Calculated properties

optB86b-vdW run on antiparallel bilayer ZrSe2 with AbC AcB stacking, under a vertical pressure of 4 GPa, sites lettered from the bottom, anions in capitals (remark: not checked against measurements) finished: valence band maximum relative to the vacuum above = -5.617 eV, conduction band minimum relative to the vacuum above = -5.267 eV
HSE06 on r2SCAN+rVV10 geometries run on 4-layer WS2 homostructure with AbA CaC AbA BaB interlayer registry, sites lettered from the bottom, anions in capitals (remark: not checked against measurements) finished: valence band maximum relative to the vacuum above (at Γ) = -5.574 eV, share of the valence band maximum on layer 1 from the bottom = 10 %, share of the valence band maximum on layer 2 from the bottom = 37 %, share of the valence band maximum on layer 3 from the bottom = 42 %, share of the valence band maximum on layer 4 from the bottom = 12 %, conduction band minimum relative to the vacuum above (at K) = -3.854 eV
HSE06 on r2SCAN+rVV10 geometries run on heterostructure of monolayer MoSe2 on polar monolayer CuBiP2Se6, 2×2 on 1×1 cells, the polar layer strained to fit, the polar layer's dipole away from MoSe2, which lies on its side without the Cu (remark: not checked against measurements) finished: valence band maximum relative to the vacuum above (at K in the supercell's folded zone) = -5.728 eV, share of the valence band maximum on layer 1 from the bottom = 0.00 %, share of the valence band maximum on layer 2 from the bottom = 100 %, conduction band minimum relative to the vacuum above (at Γ in the supercell's folded zone) = -4.156 eV, share of the conduction band minimum on layer 1 from the bottom = 99 %, share of the conduction band minimum on layer 2 from the bottom = 1 %
rev-vdW-DF2 with spin-orbit coupling run on stack of MoS2, MoS2 and WS2 (bottom to top) in AbA BaB CbC stacking, sites lettered from the bottom, anions in capitals, strained to a common lattice (remark: not checked against measurements) finished: valence band maximum relative to the vacuum above (at Γ) = -5.487 eV, share of the valence band maximum on layer 1 from the bottom = 16 %, share of the valence band maximum on layer 2 from the bottom = 56 %, share of the valence band maximum on layer 3 from the bottom = 27 %, conduction band minimum relative to the vacuum above (at 0.53 of the way from Γ to K) = -4.423 eV, share of the conduction band minimum on layer 1 from the bottom = 30 %